formula & symmetry & case & theory & remark & highest Γ-point phonon frequency [cm⁻¹] \\
\hline
Hg4CdS3Te2 & R3m & on the lattice of MgHg4S3Te2 & PET-MAD-S 1.6 (machine-learned potential) & without LO-TO splitting & 272 \\